Formula	Symmetry	Functional	V/N [Å^3/atom]
CuAu-ordered Ga2AsSb	P-4m2	r²SCAN	26
Ga2AlIn3N6	P31m	r²SCAN	13
MgBe2As2	P-3m1	GGA-PBEsol	16
Ga2Co6NbHfTa2	P3m1	GGA-PBE	14